{"compound": "Ir(111) surface carrying 3.9 adsorbed hydrogen atoms per nm², with no termination before adsorption", "system": "surface area of 0.76 nm² per cell", "method": "r2SCAN+rVV10", "back bonds broken per computational cell": 0.0}
{"compound": "gaseous SiH2(NEtMe)", "system": "name: (ethylmethylamido)dihydridosilicon", "method": "binary-encounter-Bethe (BEB) theory on Hartree-Fock orbitals with an ωB97M-V threshold", "remark": "not checked against measurements", "⟨σ_ion v⟩ for Maxwellian electrons at kT_e = 2 eV [m³/s]": 7.4e-16, "⟨σ_ion v⟩ for Maxwellian electrons at kT_e = 3 eV [m³/s]": 4.1e-15, "⟨σ_ion v⟩ for Maxwellian electrons at kT_e = 5 eV [m³/s]": 2.1e-14, "⟨σ_ion v⟩ for Maxwellian electrons at kT_e = 10 eV [m³/s]": 1e-13}
{"compound": "Si at the (21-31) twin boundary in hcp Ru", "system": "one solute per 0.93 nm² of boundary area", "method": "PBEsol", "remark": "only its sign in r2SCAN was checked against measurements", "Δ(2γ_int) per solute atom in the Rice-Wang model, solute at its most stable site on either fracture surface (negative = embrittling) [eV]": -0.74}
{"compound": "5-atom Ru cluster on the Cu(100) surface", "system": "lowest-energy isomer identified, without surface reaction", "method": "RPBE", "remark": "the same calculation in r2SCAN+rVV10 missed its lab check; its magnetic state differs between methods", "energy gain per atom on clustering of isolated adatoms (positive if clustering is favourable) [eV]": 1.24, "adatom detachment energy (one atom, final state an isolated adatom) [eV]": 1.06, "per-atom energy with the bulk metal as zero [eV]": 1.55, "average energy per atom needed to remove all atoms of the cluster from the surface to vacuum as free atoms [eV]": 4.42, "fragmentation energy into adsorbed clusters of 3 and 2 atoms [eV]": 2.25}
{"compound": "first transition state for Ta–O bond cleavage in TaO(OH)2-OTaO(OH)2 (Ta2O5 cluster model) by NH3 in water", "system": "3 further explicit waters, etchant at 1 mol/L, a path on which the metal first binds the new group; at this point: Ta-N forms", "method": "ωB97M-V/SMD//B3LYP-D4", "Wiberg bond index (WBI) for the Ta-O bond to the departing group": 0.78, "partial charge on the central Ta from IAO population analysis [e]": 1.93, "net atomic charge of the leaving O from IAO population analysis [e]": -0.85, "Wiberg bond order of the Ta–N bond being formed": 0.04}
{"compound": "gaseous RhH2Cl⁺", "system": "doublet, rearranged, cation of: chlorodihydridorhodium", "method": "ωB97X-D3(BJ)", "remark": "a ground state's spin is unsure", "shortest Rh–H distance [Å]": 1.648, "Rh–Cl separation [Å]": 2.111}
{"compound": "(0001) face of beta-Si3N4 bearing 6.0 NH2 and 6.0 NH species per square nanometre", "system": "surface N atom (bonded to 2 H, and to C of the adsorbate; donating an H bond to N; 0.8 Å above the adsorbate-free surface's top heavy atom) beside reacted CO (turned into CH2NO (with NH2 from the slab, on Si)), adsorbed at a surface density of 0.67 × 10¹⁴ per cm²", "method": "r2SCAN on r2SCAN+rVV10 geometries", "remark": "other products may be lower", "Bader charge on N in the ground state [e]": -1.33, "Bader charge of N with the core hole (hole charge included) [e]": -1.34}
{"compound": "wurtzite ZnO with Na on 25% of the cation sites and Ga on 25% of the cation sites", "system": "stress-free, one quasi-random Zn24Na12Ga12O48 cell, uniform polarization reversal through the layered hexagonal structure", "method": "HSE06 on r2SCAN+rVV10 geometries", "computed E_gap (at the transition state) [eV]": 1.93}
{"compound": "gaseous LaCl2(SMe)⁺", "system": "doublet, rearranged, cation of: dichloro(methanethiolato)lanthanum", "method": "ωB97X-D3(BJ)", "zero-point vibrational energy [eV]": 1.090, "lowest harmonic vibrational frequency [cm-1]": 29, "highest harmonic frequency ω_max [cm-1]": 3202}
{"compound": "vacuum-separated HfO2 (111) slab containing 5 cation planes and constructed from the non-centrosymmetric orthorhombic structure (space group Pca2_1)", "system": "polar axis [001], (1×2) surface cell of 90 Å² with 1 × (OH⁻ adsorbed on the P+ surface, H⁺ on the P− surface)", "method": "one-shot HSE06 on r2SCAN+rVV10 orbitals and geometries", "remark": "not checked against measurements; sensitive to the arrangement of H", "ΔIP vs. bare film (bulk VBM reference, mean of both surfaces) [eV]": -0.32}
{"compound": "F-adsorbed RuAl(110) (θ = 4.0 F/nm², initially adsorbate-free surface)", "system": "removal of one surface atom as AlF3(g), surface area of 1.00 nm² per cell", "method": "r2SCAN+rVV10", "remark": "not checked against measurements; a rebuilt layer, which a real surface needn't reach; an upper bound; r2SCAN+rVV10's magnetism here may be an artefact", "minimum removal energy over the sites sampled, any ligands coming from the surface [eV]": 2.21}
{"compound": "amorphous InGaZnO_x (In/Ga/Zn molar ratio 10/1/1)", "system": "In atom (bonded to 4 O; to 5 O without the defect; 2.33 Å from the defect) at an O vacancy holding two H (charge +2; as one H on metal and a hydroxyl; the missing O was bonded to 3 In; nearest metals In at 1.8 Å, In at 2.3 Å, In at 2.3 Å, In at 3.2 Å and In at 3.6 Å)", "method": "LAK on r2SCAN geometries", "remark": "such values missed their lab check, which had only other elements; a learned potential made the glass", "¹¹⁵In NQCC (C_Q) [MHz]": -280}
{"compound": "La on the Hf sublattice paired with a missing O atom at the 180° ferroelectric domain wall on (010) in polar orthorhombic (Pca2₁) HfO2", "system": "wall propagation by O passage through the cation plane, tetragonal mode flipped with zero polar-layer shift (local Pbca stacking), total defect charge +1, sites (0, 0, 0) and (-0.25, -0.25, 0.25) of the nonpolar prototype cell, 3-fold O site, areal pair density 1/(53 Å²)", "method": "LDA on r2SCAN+rVV10 geometries", "remark": "not checked against measurements", "energy barrier for moving the defect-free domain wall over the same wall area [eV]": 0.840}
{"compound": "the reaction SiBr3Cl* → SiBr3* + Cl* on Si-terminated C54-TiSi2(111)", "method": "rev-vdW-DF2", "length of the breaking Cl-Si bond in the transition state [Å]": 2.23, "abs(ν_imag) at the TS, rigid slab [cm-1]": 65, "transition-state net Bader charge of the adsorbate [e]": -0.36, "zero-point energy contribution to the forward activation barrier [eV]": -0.03}
{"compound": "phosphosilicate glass with one P to eight Si (modelled as Si32P4O74)", "system": "reaction Si-O + H2O → Si-OH + H-O of one molecule with one Si-O bond, lowest found in a search over such bonds", "method": "rev-vdW-DF2 on r2SCAN+rVV10 geometries", "remark": "barely checked against measurements; the glass is a bond-switching model; probably about 0.2 eV too low, to judge by coupled cluster on molecules", "E_TS (vs. free gas + empty glass) [eV]": 0.24}
{"compound": "gaseous TaCl4(NMe2)⁻", "system": "doublet, anion of: tetrachloro(dimethylamido)tantalum", "method": "ωB97X-D3(BJ)", "distance from the Ta centre to the nearest ligand Cl atom [Å]": 2.372, "longest centre–ligand distance r_max(Ta–Cl) [Å]": 2.432, "Ta–N separation [Å]": 1.962, "narrowest Cl–Ta–Cl angle [deg]": 88, "widest Cl–Ta–Cl angle [deg]": 171, "min ∠Cl-Ta-N [deg]": 94}